First-principles data

Neutral K_Ag in AgLiKI3 in Pmm2 (24-atom supercell) was studied in DFT (r2SCAN), where its theoretical widest gap near the Fermi level equals 3.327 eV and its theoretical gap between filled and empty levels equals 3.327 eV.

Within DFT (r2SCAN), neutral F_i in ReO3-type AlF3 (32-atom supercell) is found to have a theoretical widest gap near the Fermi level of 8.144 eV and a theoretical gap between filled and empty levels of 0.000 eV. When undoped AlF3 (R-3c) is measured, the band gap is 11.0 eV (approximate value).